Calculated properties

quartz (SiO2) in #154, oxygen-site nitrogen
functional: HSE06
ZPL (e⁻ capture at q = 0): 4.06 eV
lattice relaxation energy for electron capture by the 0 charge state: 1.43 eV
mean phonon energy ħω for electron capture at q = 0: 100 meV
HR factor S, lower limit (e⁻ capture, charge state 0): 14.2
classical barrier for nonradiative electron capture in the 0 charge state: 1.21 eV
emission maximum assuming radiative electron capture by a center of charge 0: 2.63 eV

zinc blende Ge0.5Si0.5 (110) surface, GeSi-terminated, with GeSi beneath
functional: r2SCAN
average surface stress (fxx + fyy)/2 (positive in tension): 0.5 N/m